Simulation summary

Crystal	Method	Result
BaZrO3 (100) [Pm-3m]/SrZrO3 (100) [Pm-3m]	r²SCAN+rVV10 with HSE06 band edges	valence band offset of BaZrO3 with respect to SrZrO3 -0.0463 eV; conduction band offset of BaZrO3 with respect to SrZrO3 -0.216 eV
AgScO2 (0001) [R-3m]/ZrO2 (111) [Fm-3m]	r²SCAN+rVV10 with HSE06 band edges	valence band offset of AgScO2 with respect to ZrO2 3.87 eV; conduction band offset of AgScO2 with respect to ZrO2 2.39 eV
Ca3WO6 (010) [P2_1/c]/CuGaSe2 (110) [I-42d]	r²SCAN+rVV10 with HSE06 band edges	valence band offset of Ca3WO6 with respect to CuGaSe2 -3.02 eV; conduction band offset of Ca3WO6 with respect to CuGaSe2 0.234 eV
As2O5 (101) [P2_12_12_1]/SrGeTeO6 (0001) [P312]	r²SCAN+rVV10 with HSE06 band edges	valence band offset of As2O5 with respect to SrGeTeO6 -0.142 eV; conduction band offset of As2O5 with respect to SrGeTeO6 -1.60 eV
MgSe2 (110) [Pa-3]/ZrO2 (100) [P4_2/nmc]	r²SCAN+rVV10 with HSE06 band edges	valence band offset of MgSe2 with respect to ZrO2 2.71 eV; conduction band offset of MgSe2 with respect to ZrO2 -0.321 eV
Ge (110) [Fd-3m]/Ca3SnO (110) [Pm-3m]	r²SCAN+rVV10 with HSE06 band edges	valence band offset of Ge with respect to Ca3SnO -0.309 eV; conduction band offset of Ge with respect to Ca3SnO 0.122 eV
La2Zr2O7 (110) [Fd-3m]/Ca2Ta2O7 (110) [Fd-3m]	r²SCAN+rVV10 with HSE06 band edges	valence band offset of La2Zr2O7 with respect to Ca2Ta2O7 -1.46 eV; conduction band offset of La2Zr2O7 with respect to Ca2Ta2O7 0.373 eV
Sr2SnS4 (100) [Ama2]/Cu2O (110) [Pn-3m]	r²SCAN+rVV10 with HSE06 band edges	valence band offset of Sr2SnS4 with respect to Cu2O -2.27 eV; conduction band offset of Sr2SnS4 with respect to Cu2O -0.640 eV
MgF2 (100) [P4_2/mnm]/AgScO2 (01-12) [R-3m]	r²SCAN+rVV10 with HSE06 band edges	valence band offset of MgF2 with respect to AgScO2 -4.57 eV; conduction band offset of MgF2 with respect to AgScO2 1.54 eV
Cs2PtCl6 (111) [Fm-3m]/HfS2 (0001) [P-3m1]	r²SCAN+rVV10 with HSE06 band edges	valence band offset of Cs2PtCl6 with respect to HfS2 -0.642 eV; conduction band offset of Cs2PtCl6 with respect to HfS2 0.667 eV
Pm-3m KZnF3(110) on Fm-3m ThO2(110)	r²SCAN+rVV10 with HSE06 band edges	valence band offset of KZnF3 with respect to ThO2 -1.94 eV; conduction band offset of KZnF3 with respect to ThO2 -1.59 eV
R-3m GeSb2Te4(0001) on R-3m CdCN2(01-12)	r²SCAN+rVV10 with HSE06 band edges	valence band offset of GeSb2Te4 with respect to CdCN2 0.959 eV; conduction band offset of GeSb2Te4 with respect to CdCN2 -2.41 eV